tetragonal Ca9Ag18Cd2Ga16 (space group I4mm), close pair
functional: WC
DOS near EF (about ±0.4 eV): 0.485 states/eV per atom

tetragonal CaZrCu2 (space group P4/mmm), neutral Cu vacancy defect, 32-atom cell
functional: HSE06 hybrid DFT
DOS near EF (about ±0.4 eV): 0.684 states/eV per atom

trigonal MnNi3Zn2 (space group P-3m1)
functional: r2SCAN meta-GGA
DOS near EF (about ±0.4 eV): 0.376 states/eV per atom
spin polarization P close to the Fermi level: -11.35 %
G_Hill: 74.43 GPa
modulus of elasticity (Hill average): 193.8 GPa
C11: 300.7 GPa
C12: 110.8 GPa

tetragonal VRuAg2 (space group P4/nmm), neutral vanadium antisite on the Ru site, 32-atom cell
functional: DFT (PBEsol)
DOS near EF (about ±0.4 eV): 0.552 states/eV per atom

Sc5Si3 (space group P63/mcm), Bi substituting for Sc (8-fold site), 5% Bi
functional: HSE12s
DOS near EF (about ±0.4 eV): 0.469 states/eV per atom

Mo
functional: HISS
DOS near EF (about ±0.4 eV): 0.418 states/eV per atom

L12 UIn3, Ga on the In site, 1 in 24
functional: rVV10
DOS near EF (about ±0.4 eV): 1.050 states/eV per atom
total spin magnetic moment of the cell: 0.000 μB

orthorhombic RuCuO4 (space group Pnc2), neutral Cu antisite on the Ru site, 24-atom cell
functional: r2SCAN meta-GGA
DOS near EF (about ±0.4 eV): 0.597 states/eV per atom

hexagonal Sc3RhAl3Si2 (space group P-62m)
functional: r2SCAN meta-GGA
DOS near EF (about ±0.4 eV): 0.332 states/eV per atom

monoclinic Sc3HfAl8 (space group Cm), neutral Al vacancy defect (site 2 of 4), 36-atom cell
functional: r2SCAN meta-GGA
DOS near EF (about ±0.4 eV): 0.541 states/eV per atom

trigonal Ti4Ga2CN (space group P-3m1)
functional: AM05
DOS near EF (about ±0.4 eV): 0.407 states/eV per atom

tetragonal Ca2AgAl7 (space group P-4m2), Cd on the Ag site, 1 in 4
functional: r2SCAN+SOC
DOS near EF (about ±0.4 eV): 0.227 states/eV per atom

tetragonal FePd2Ni5 (space group I4/mmm), neutral Pd vacancy defect, 32-atom cell
functional: HISS
remark: doubtful: the cells may be in different spin or electronic states, so their differences needn't come from the stated change
DOS near EF (about ±0.4 eV): 0.222 states/eV per atom
spin polarization P close to the Fermi level: -7.79 %
total spin magnetic moment of the cell: 32.05 μB
largest local magnetic moment (spin contribution): 3.316 μB

tetragonal Ca5Mg4Al (space group P4/mmm), neutral Ca antisite on the Al site, 40-atom cell
functional: r2SCAN meta-GGA
DOS near EF (about ±0.4 eV): 0.715 states/eV per atom

monoclinic Ba3Zn2Sn2 (space group C2/m), neutral Zn vacancy defect, 28-atom cell
functional: HSE06 hybrid DFT
DOS near EF (about ±0.4 eV): 0.448 states/eV per atom

hexagonal Ba5Bi3 (space group P63/mcm), La on the Ba site (14-fold site), 1 in 20
functional: DFT (PBEsol)
DOS near EF (about ±0.4 eV): 0.637 states/eV per atom

rhombohedral SnC (space group R-3m), Li on the Sn site, 1 in 14
functional: r2SCAN meta-GGA
DOS near EF (about ±0.4 eV): 0.149 states/eV per atom

trigonal PtNiCuAl3 (space group P3m1), neutral Cu antisite on the Pt site, 36-atom cell
functional: r2SCAN meta-GGA
DOS near EF (about ±0.4 eV): 0.253 states/eV per atom

monoclinic Y8FeGa2 (space group C2/m)
functional: r2SCAN+rVV10
DOS near EF (about ±0.4 eV): 0.847 states/eV per atom

monoclinic TiNb2C2 (space group C2/c), P on the C site, 1 in 12
functional: GAM
DOS near EF (about ±0.4 eV): 0.534 states/eV per atom

HfZrCr4 (space group F-43m), neutral Zr-on-Hf antisite, 24-atom cell
functional: HSE06 hybrid DFT
DOS near EF (about ±0.4 eV): 0.515 states/eV per atom

tetragonal Pt5GaBi (space group P4/mmm), Pb on the Bi site, 1 in 4
functional: r2SCAN meta-GGA
DOS near EF (about ±0.4 eV): 0.387 states/eV per atom

MgLaAg (space group P31m), Cd substituting for Ag (next to 3 La and 6 Mg), 1 in 9
functional: DFT (PBEsol)
DOS near EF (about ±0.4 eV): 0.949 states/eV per atom

tetragonal LaRhPdSi2 (space group I-4m2), neutral Rh antisite on the Si site, 25-atom cell
functional: r2SCAN meta-GGA
DOS near EF (about ±0.4 eV): 0.634 states/eV per atom